Computed values

Within PET-OMat-S (machine-learned potential), WGeSi [P-62m] (remark: without LO-TO splitting) is found to have a top optical phonon of 401 cm-1. MgHgGe2As4 [I-4] was studied in DFT-r2SCAN (remark: without LO-TO splitting), where its top optical phonon equals 296 cm-1.